Computed values

* MoWNb₂S₈ (Cm): GFN1-xTB (tight binding) mean density of states in a window of roughly ±0.4 eV centred on EF 0.644 states/eV per atom
* cristobalite-like boron phosphate, -1% uniaxial strain along [110]: GGA-PBE me* 0.58 m0
* SiSn (P63mc): LDA Debye temperature (elastic) 321.0 K
* PbCrSTe (R3m): GGA-PBE (remark: not the ground state) magnetic moment 0.7 μB per atom
* C15 CaPd2 (Fd-3m): SevenNet-l3i5 (machine-learned potential) average volume per atom 19 Å³ per atom
* In₂PAs (P4̄m2): GGA-PBE average volume per atom 28 Å³ per atom
* GeSiO₄ (I4̄): LDA theoretical Eg^dir 4.798 eV
* InMo₆S₈ Chevrel phase, -1.5% biaxial strain in the (0001) plane: r²SCAN strain energy 2.515 meV/atom, average of the two in-plane principal stresses (tension taken as positive) -1.399 GPa